{"formula": "the aqueous oxidation of the Ge-Ge bond of GeH(GeH3)(OH)-GeH3 (a cluster model of germanium) by H2O2 with F⁻", "case": "3 further explicit waters, etchant at 1 mol/L, its parts already together, one-step oxidation", "xc": "ωB97M-V/C-PCM//B3LYP-D4", "remark": "this method missed its lab check", "Gibbs energy of the reactant complex relative to the separated reactants (25 °C) [kJ/mol]": 22.9, "Gibbs energy of the transition state relative to the separated reactants (2 Ge-O bonds form, Ge-Ge breaks, O-O breaks and 3 H transfers, 25 °C) [kJ/mol]": 141.0, "Gibbs energy of the product complex relative to the separated reactants (25 °C) [kJ/mol]": -349.5}
{"formula": "bare GaN(10-10)", "case": "etch step NF3(g) → 3 F (each on 1 Ga) + N (on 1 N), which frees N2, with the surface's Ga-N formed, and Ga-N and Ga-N parted (NF3 breaking its N-F bond), 0.99 nm² cell", "xc": "transition-state theory on rev-vdW-DF2//r2SCAN+rVV10", "remark": "not checked against measurements", "log10 of the rate of crossing the barrier in s⁻¹ (from the gas at 1 Torr, per free site, 250 °C)": 4.3, "log10 of the rate of crossing the barrier in s⁻¹ (from the gas at 1 Torr, per free site, 600 °C)": 3.8}
{"formula": "amorphous In-Ga-Zn oxide (In:Ga:Zn = 3:2:1)", "case": "metal with a share of the trapped electrons at an O vacancy (charge 0)", "xc": "HSE06 ΔSCF on r2SCAN geometries", "remark": "not checked against measurements; a learned potential made the glass; some sites may ionize in a larger cell; some sites aren't minima in HSE06; some sites include a lasting rearrangement of the glass", "core-level In 3d binding-energy shift (relative to its element's mean in the defect-free film, mean over 28 sites where that is In) [eV]": -0.46, "core-level In 3d binding-energy shift (relative to its element's mean in the defect-free film, lowest of 28 sites where that is In) [eV]": -1.20, "core-level In 3d binding-energy shift (relative to its element's mean in the defect-free film, highest of 28 sites where that is In) [eV]": 0.22, "scatter (1σ) of the core-level In 3d binding-energy shift (over 28 sites where that is In) [eV]": 0.32, "core-level In 3d binding-energy shift (relative to its element's mean in the defect-free film, mean over the 5 sites where it's bonded to 3 O) [eV]": -0.42, "core-level In 3d binding-energy shift (relative to its element's mean in the defect-free film, mean over the 14 sites where it's bonded to 4 O) [eV]": -0.48}
{"formula": "the aqueous cleavage of the Ge-H bond of GeF3-H by F⁻", "case": "3 further explicit waters, etchant at 1 mol/L, associative path", "xc": "r2SCAN-D4/SMD//B3LYP-D4", "remark": "this method missed its lab check; the change with temperature is unreliable; ωB97M-V's barriers for Ge and SiGe are far above those from measured etch rates", "log10 of the Eyring rate per bond in s⁻¹ (80 °C, 1 mol/L of etchant)": 0.9}
{"formula": "cubic yttrium oxide", "sg": "No. 206", "case": "(N_O–Si_Y) defect complex, charge +2, C1 symmetry, local vibrational mode: the 3rd highest of 5, mainly a stretch of O-Si", "xc": "DFT (r2SCAN)", "remark": "its lab check passed, but had no case like this", "isotope shift of the harmonic wavenumber (³⁰Si in place of ²⁸Si at the defect's Si) [cm-1]": -8.2, "isotope shift of the harmonic wavenumber (¹⁸O in place of ¹⁶O at an O 1.68 Å from the defect's Si) [cm-1]": -22.5}
{"formula": "amorphous mixed oxide of indium, gallium and zinc in the atomic proportions 1:2:1", "case": "O atom (bonded to 3 In; 2.96 Å from the defect) at an O vacancy holding two H (charge +2; as one H on metal and a hydroxyl; the missing O was bonded to 1 In, 1 Ga and 1 Zn; nearest metals Zn at 1.9 Å, Ga at 2.1 Å, In at 2.9 Å, Ga at 3.3 Å and Ga at 3.3 Å)", "xc": "DFT (r2SCAN)", "remark": "such values missed their lab check; a learned potential made the glass", "quadrupole coupling C_Q of ¹⁷O [MHz]": 4.99, "field-gradient asymmetry η": 0.43}
{"formula": "amorphous CaMgSi2O6", "case": "reaction Mg-O + HF → Mg-F + H-O of one molecule with one Mg-O bond, at one 1.92 Å bond picked as typical, with the attacked Mg bonded to 4 O, and the leaving O to 1 Si, 1 Mg and 1 Ca at angles of 128° and 133° to the bond, before the molecule comes", "xc": "r2SCAN+rVV10", "remark": "a learned potential made the glass", "Bader charge of the attacked Mg [e]": 1.68, "Bader charge of the leaving O [e]": -1.62}
{"formula": "titanium aluminide (TiAl)", "sg": "No. 123", "case": "Br_i defect, P_HBr = P_H2 = 1 bar, solid solution only, compounds not considered", "xc": "DFT (r2SCAN)", "remark": "not checked against measurements; run without spin, though r2SCAN would give the crystal moments", "log10 of the solubility in Br atoms per host atom (100 °C)": -66.4, "log10 of the solubility in Br atoms per host atom (400 °C)": -39.3, "log10 of the solubility in Br atoms per host atom (800 °C)": -26.6}
{"formula": "the reaction CH3F* → CH3* + F* on Co(0001)", "xc": "RPBE//rev-vdW-DF2", "remark": "the barrier may be too low, as DFT didn't follow the whole path; the reactant is unbound in this method, so this means little", "activation barrier from the adsorbed reactant [eV]": 1.15}
{"formula": "gas-phase dissociation Te(tBu)Cl → TeCl + tBu", "xc": "CCSD(T)//ωB97X-D3(BJ)", "remark": "not checked against measurements", "bond dissociation energy at 0 K [eV]": 2.14}
{"formula": "Ta4N5", "sg": "I4/m", "case": "Ir on N's site, the lowest of the inequivalent sites, rich limits set by the pure elements or spontaneous vacancies, ignoring other compounds", "xc": "DFT (r2SCAN)", "remark": "not checked against measurements", "solution energy (Ta-rich, Ir from bulk Ir) [eV]": 1.92, "solution energy (N-rich, Ir from bulk Ir) [eV]": 3.48}
{"formula": "N2 as a molecular interstitial in an amorphous oxide with cation composition In:Ga = 1:5", "case": "averaged over void-adjacent sites", "xc": "HSE06 (relaxed in HSE06)", "remark": "a learned potential made the glass; not checked against measurements; a lower hop is often missed; one hop doesn't show how mobile it is", "lowest single-hop barrier (charge 0, N2 moves to another place) [eV]": 2.00}
{"formula": "SiCl3N(C(CH3)(NCH3))(CH3) adsorbed on Co/Si-terminated CoSi2(110)", "xc": "rev-vdW-DF2", "remark": "a lower, chelated state may have been missed", "shortest bond from adsorbate N to surface Co [Å]": 2.05, "longest C-N bond length within the adsorbate [Å]": 1.48, "C-C bond length within the adsorbate [Å]": 1.50, "N-Si bond length within the adsorbate [Å]": 1.73, "longest Si-Cl bond length within the adsorbate [Å]": 2.05}
{"formula": "gaseous AlMeI2", "case": "name: diiodo(methyl)aluminium", "xc": "binary-encounter-Bethe (BEB) theory on G0W0 levels//ωB97X-D3(BJ)", "remark": "not checked against measurements", "total electron-impact ionization cross section at 70 eV [Å²]": 16.9, "total electron-impact ionization cross section at 100 eV [Å²]": 15.5, "total electron-impact ionization cross section at 200 eV [Å²]": 11.3, "total electron-impact ionization cross section at 500 eV [Å²]": 6.17, "total electron-impact ionization cross section at 1000 eV [Å²]": 3.64}
{"formula": "Ge3≡Ge• dangling bond near the GeO2/Ge(111) interface", "case": "at a depth of 0.8 Å in the Ge from interface 2", "xc": "HISS", "remark": "one site in one model; one charge is only metastable; the same calculation in HSE06 failed its lab check on Si and SiC", "transition level above valence band of Ge (+1/0) [eV]": -0.10}
{"formula": "dissociation of adsorbed CH3CH2OH into adsorbed CH2CH2OH and H on PF3-precovered Ru(0001) (2.9 PF3 per nm²)", "case": "slab area 1.02 × 10⁻¹⁴ cm² per cell", "xc": "harmonic transition-state theory on rev-vdW-DF2", "remark": "this method missed its lab check on clean surfaces' barriers", "log10 of the forward rate constant in s⁻¹ (200 °C)": 7.2, "log10 of the forward rate constant in s⁻¹ (300 °C)": 8.1, "log10 of the forward rate constant in s⁻¹ (400 °C)": 8.7, "log10 of the backward rate constant in s⁻¹ (300 °C, per site at unit coverages)": 6.3}